{"formula": "CdInSbS", "sg": "R3m", "xc": "BEEF-vdW", "remark": "without LO-TO splitting", "highest optical phonon frequency at Γ [cm-1]": 247}
{"formula": "Ta₂W₃Co₄", "sg": "#164", "case": "with the lattice vectors of Ta₂W₃Mo₄", "xc": "BEEF-vdW", "DOS within ~0.2 eV of EF [states/eV per atom]": 0.761, "degree of spin polarisation around EF [%]": 11.07, "maximum local spin moment [μB]": 1.616}
{"formula": "chromium(II) sulfide (CrS)", "sg": "#194", "case": "ε_biax = -1.2% in the (0001) plane", "xc": "HSE06", "theoretical E_gap [eV]": 0.00}
{"formula": "ordered Al₀.₂₅Ga₀.₇₅As₀.₂₅Sb₀.₇₅", "sg": "#156", "case": "ε_biax = -2% in the (0001) plane", "xc": "r2SCAN", "mean atomic volume [Å³ per atom]": 26.6}